{"compound": "bixbyite lanthanum oxide", "system": "temperature: 300", "method": "Boltzmann equation in the hybrid HSE06", "orientation-averaged phonon thermal conductivity at 300 K calculated with the HSE06 hybrid functional [W m⁻¹ K⁻¹]": 6.4, "smallest principal value of the HSE06 BTE lattice thermal conductivity tensor at 300 K [W m⁻¹ K⁻¹]": 6.43, "anisotropy factor κ_lat(max)/κ_lat(min) at T = 300 K from the BTE with the HSE06 hybrid functional": 1.00, "phonon ⟨Γ/ω⟩ at 300 K (HSE06, BTE) [%]": 2.43, "coherence fraction κC/κL at 300 K (HSE06, BTE) [%]": 13.28}
{"compound": "Cs2TeSe2", "space_group": "Cmc2_1", "system": "(221) slab", "method": "r2SCAN+rVV10", "surface energy σ [J m-2]": 0.29}
{"compound": "GaS2", "space_group": "R3m", "system": "wavelength: 633, thickness: 10", "method": "r2SCAN", "smallest principal plasma frequency ħω_p [eV]": 0.20, "principal plasma energy ratio ħω_p,mid/ħω_p,max": 1, "transparency bandwidth above the lowest plasmon energy [eV]": 0.05, "reflectivity R(λ = 633 nm) [%]": 19, "−Re(ε)/Im(ε) at a wavelength of 633 nm": 0.00, "lightness in CIE L*a*b* colour space": 43}
{"compound": "Ga2Al3Ge10P5", "space_group": "Pmm2", "method": "r2SCAN", "enthalpy of formation [eV per atom]": -0.30}
{"compound": "Be2SiS4", "space_group": "I-4", "system": "temperature: 300", "method": "r2SCAN", "max. principal κL (300 K, BTE, r2SCAN) [W m⁻¹ K⁻¹]": 36.26, "isotope-pure κph at T = 300 K, averaged over directions (BTE, r2SCAN) [W m⁻¹ K⁻¹]": 35.60, "fractional four-phonon contribution to the inverse lifetime of heat-carrying phonons at 300 K from Boltzmann transport theory at the r2SCAN level [%]": 3.5, "MFP below which phonons contribute 50% of κ_lat at 300 K (r²SCAN, BTE) [nm]": 110.0, "lattice thermal conductivity along the a axis at 300 K from the Boltzmann transport equation with r2SCAN [W m⁻¹ K⁻¹]": 36.26, "b-axis κl at T = 300 K obtained by solving the BTE with the r²SCAN functional [W m⁻¹ K⁻¹]": 36.26}
{"compound": "MgTi4O3", "space_group": "R-3m", "method": "r2SCAN", "average interband ε2 from 800 to 2500 nm": 18.6, "spectrally averaged (700–1350 nm) volume-normalised absorption of a small nanosphere in water [μm² per μm³]": 5.2, "spectrally averaged (400–700 nm) volume-normalised absorption of a small nanosphere in water [μm² per μm³]": 16.2}
{"compound": "AlSbAs2", "space_group": "Pnma", "method": "HSE06", "theoretical smallest valence-to-conduction band separation at the same k-point [eV]": 1.19}
{"compound": "lutetium borate (LuBO3)", "space_group": "C2/c", "method": "HSE06", "theoretical smallest valence-to-conduction band separation at the same k-point [eV]": 7.41}